DFT results

1. trigonal FeGa$_{2}$S$_{4}$: r²SCAN+rVV10 largest atomic magnetic moment 3.43 μ_B, μ$_{0M}$ 0.00 T, E(lowest non-FM order) − E(FM) -11 meV per magnetic atom
2. Ca2MnO4 (Cmce): r²SCAN+U largest atomic magnetic moment 2.49 μ_B, μ$_{0M}$ 0.00 T, E(lowest non-FM order) − E(FM) -34 meV per magnetic atom; vs observed: Ca2MnO4 (K2NiF4 type): ordered moment 2 μB (for Mn, neutron diffraction)
3. AsFe$_{2}$ (P2$_{1}$/c, monoclinic): DFT (r2SCAN) largest atomic magnetic moment 2.89 μ_B, μ$_{0M}$ 0.00 T, unsigned degree of spin polarisation at E$_{F}$ 0.0 %, E(lowest non-FM order) − E(FM) -20 meV per magnetic atom; vs observed: AsFe2 (Cu2Sb type, P4/nmm): ordered moment 2.05 μB (for Fe, M(II) site)
4. CaCo3O4 (Pnma): r²SCAN+U largest atomic magnetic moment 2.46 μ_B, μ$_{0M}$ 0.00 T, E(lowest non-FM order) − E(FM) -39.5 meV per magnetic atom